Formula & Symmetry & Method & G [GPa] & Modulus of elasticity [GPa] & Poisson ratio (ν) & Crystal density [g/cm³] & Hydrostatic bulk modulus [GPa] & Universal elastic anisotropy index \\
\hline
Co2SrO4 & Pmmn & r²SCAN+U & 71.2 & 185 & 0.30 & 5.57 & 156 & 1.9 \\
C11H11N5O4 & P-1 & r²SCAN+rVV10 & 6.0 & 16.0 & 0.34 & 1.61 & 13.2 & 14 \\
L21 InTiNi2 & - & DFT (r2SCAN) & 51.2 & 139 & 0.36 & 8.33 & 164 & 1.1 \\
Pd3Pt4Cu & C2/m & DFT (r2SCAN) & 63.7 & 175 & 0.37 & 16.4 & 226 & 0.92 \\
CuPd3La4 & Pmm2 & DFT (r2SCAN) & 14.0 & 39.2 & 0.40 & 7.61 & 63.7 & 0.94 \\
GaTeF & Pm & r²SCAN+rVV10 & 16.7 & 41.4 & 0.24 & 5.26 & 20.2 & 4.5 \\
BaZnPb & P63/mmc & DFT (r2SCAN) & 25.2 & 60.7 & 0.20 & 6.87 & 33.5 & 0.30 \\
Cd4Al6MoO16 & I-43m & DFT (r2SCAN) & 33.7 & 90.2 & 0.34 & 4.10 & 92.6 & 1.1 \\